First-principles data

HfMnO4 [P2/c], (010) surface, 5.1 Å film by HSE06 (remark: not the ground state) => maximum local spin moment 2.590 Bohr magnetons
BaCaMn2O5 [P4/mmm] by r2SCAN (remark: not the ground state) => density of states within about 0.4 eV of the Fermi energy 0.172 states/eV per atom, near-E_F spin polarization 99.41 %, maximum local spin moment 3.454 Bohr magnetons
Pt3Mg5 [P-1, no. 2], Va_Pt× center (8-fold site), 32-atom supercell, Pt-rich conditions by PBEsol => E_f 1.6 eV
Ni3O8 [R-3], S substituting for O (4-fold site), 1 in 24 by HISS (remark: not the ground state) => total spin magnetic moment of the cell 12 Bohr magnetons, maximum local spin moment 1.670 Bohr magnetons
WC-type ZrTe, I_Te center, 1 of 18 replaced by HSE06 => density of states within about 0.4 eV of the Fermi energy 0.266 states/eV per atom
TiBa2Se4, (100) film, ≈7-Å-thick layer with the outermost Se substituted by S, indices in the ordered crystal's lattice basis by vdW-DF3-opt1 (remark: doubtful: the smearing may have much effect on the result) => ionization potential 4.3 eV
CuAu4Pd3 [C2/m, no. 12] by HSE06 => density of states within about 0.2 eV of the Fermi energy 0.245 states/eV per atom
Pd2Pt2Co [I4/mmm, no. 139], (110) surface plane, thickness t = 3.8 Å by PBEsol => density of states within about 0.2 eV of the Fermi energy 1.505 states/eV per atom, near-E_F spin polarization -29.37 %, maximum local spin moment 2.134 Bohr magnetons
Sc2BaAs2 [I4/mmm, no. 139], (101) surface plane, thickness t = 12.5 Å by SCAN+rVV10 (remark: doubtful: it includes the strain energy of another functional's geometry) => surface energy 1.0 J/m2
AlSr [R-3m, no. 166], (11-20) surface plane, thickness t = 11.2 Å by PBEsol => density of states within about 0.2 eV of the Fermi energy 0.931 states/eV per atom
Al7Cu2Sc3 [C2/m, no. 12], Ge_Al center (6-fold site), 1 of 21 replaced by PBEsol => substitution energy 0.0 eV
WMoRb2Br12 [R-3m, no. 166] by LDA => calculated E_g 0.0 eV